Calculated properties

r2SCAN+rVV10 gives 2H-MoSSe [P6$_3$mc, #186] an isotropic shear modulus μ (Hill approximation) of 34.75 GPa, a Young's modulus E in the Hill approximation of 83.70 GPa, a C$_{11}$ of 149.7 GPa, a C$_{12}$ of -0.60 GPa, a C$_{13}$ of 25.99 GPa and a C$_{33}$ of 53.75 GPa. PET-OMat-S (machine-learned potential) gives Ga$_6$AlN$_2$As$_5$ [Cm, #8] a cell volume per atom of 19.6 Å³ per atom. PET-OMat-S (machine-learned potential) gives CeFe2Ga3 [P6/mmm] a cell volume per atom of 16.6 Å³ per atom. HSE06+D3 gives CCl4 [C2/c] (at 8 GPa) a cell volume per atom of 18.0 Å³ per atom. r2SCAN gives KLiZnO$_2$ [C2/m, #12] (+1.2% axial strain in the [001] direction) a cell length a of 10.77 Å, a cell length b of 3.329 Å, a cell length c of 8.304 Å, a calculated density of 3.711 g/cm³, a mean NN distance of 2.120 Å and a shortest O–neighbor distance in the first coordination shell of 1.918 Å. r2SCAN gives NbCo4Pt [F-43m] (-1.5% biaxial strain in the (001) plane) an electronic density of states near the Fermi level (within about 0.2 eV) of 1.041 states/eV per atom, a spin polarisation near the Fermi level of -64.29 % and a largest local magnetic moment (spin contribution) of 1.868 μ_B. HSE06 gives Mn$_2$GeAl [P4/mmm, #123] a magnetic moment per atom of 1.54 μ_B/atom. PBEsol gives Ti4Co3 [R-3] a frequency of the lowest Γ-point optical mode (negative values denote imaginary frequencies) of 117.5 cm⁻¹. PBEsol+DMFT predicts that HfTi$_4$MoSi$_4$ [P4/m, #83] has a largest lasting magnetic moment of any d shell in the paramagnetic regime of 0.084 μ_B, an instantaneous d-shell moment (maximum over sites) of 1.754 μ_B and an effective mass enhancement of 1.109. LDA predicts that SrFe$_2$Se$_6$ [P$\bar{3}$1m, #162] (under 1.5 GPa pressure) (remark: doubtful: the cells may differ in a second way, such as a distortion that only some of them made, so their differences needn't come from the stated change) has an electronic density of states near the Fermi level (within about 0.2 eV) of 0.667 states/eV per atom, a spin polarisation near the Fermi level of -30.03 % and a largest local magnetic moment (spin contribution) of 0.660 μ_B. PET-OMat-S (machine-learned potential) predicts that Mn$_3$PtPdNi$_7$ [Fmmm, #69] has an isotropic shear modulus μ (Hill approximation) of 88.30 GPa, a Young's modulus E in the Hill approximation of 225.2 GPa, a ν$_H$ of 0.275, a longitudinal sound speed in the polycrystalline material of 5.334 km s⁻¹, a transverse sound velocity v$_t$ of the polycrystalline aggregate of 2.971 km s⁻¹ and an elastic-constant Debye temperature T$_D$ of 428.6 K. WC predicts that In$_2$SnS [I$\bar{4}$2d, #122] (+4.5% (001) biaxial strain) has a strain energy per atom of 16.18 meV atom⁻¹ and an avg. in-plane stress (+ = tension) of 1.746 GPa. PBEsol+D3(BJ) gives a freestanding sheet of indium(II) selenide (InSe) (uniaxial strain of +1.6% parallel to the shortest primitive vector) a calculated minimum direct energy gap of 1.867 eV. PET-OMat-S+D3(BJ) (machine-learned potential) predicts that K2CeAg2S4 [C2/m] (-4.5% uniaxial strain along [001], other dimensions held) has a strain energy per atom of 10.08 meV atom⁻¹ and a uniaxial stress σ (positive in tension) of -3.193 GPa. LDA gives Ti2C [P-3m1] a cell volume per atom of 12.6 Å³ per atom. r2SCAN predicts that Cs2BaSrTe2F2 [P4mm] (at 6 GPa) has a cell volume per atom of 28.4 Å³ per atom.